transition-state theory on rev-vdW-DF2//r2SCAN+rVV10 (no better than guessing on published processes) predicts that the initial uptake of tricarbonyl(trimethylenemethane)ruthenium after the inhibitor 1,3-dimethylimidazol-2-ylidene (100 Pa; a full layer wherever it stays) on pristine Ru(0001) compared to a-SiO2 with a surface OH density of 4.1 per nm² (precursor gas at 10 Pa) (remark: this method missed its lab check on sticking probabilities; first steps on ideal surfaces, not a film's selectivity; one patch of a glass that a learned potential made; the limits are for a further step that takes 1 s or no time; the reference surface relaxed to a lower form; the slab has a lower form; this approach missed its lab check on selectivity; uptake on Ru(0001) may be too low; uptake on SiO2 may be too high) has a lower bound on log10 of the ratio of uptake rates, Ru(0001) to SiO2, at 150 °C of -36.2, a lower bound on log10 of the ratio of uptake rates, Ru(0001) to SiO2, at 250 °C of -29.2, a lower bound on log10 of the ratio of uptake rates, Ru(0001) to SiO2, at 350 °C of -28.1, an upper bound on log10 of the uptake-rate ratio, Ru(0001) to SiO2, at 150 °C of -34.3, an upper bound on log10 of the uptake-rate ratio, Ru(0001) to SiO2, at 250 °C of -25.4 and an upper bound on log10 of the uptake-rate ratio, Ru(0001) to SiO2, at 350 °C of -24.1.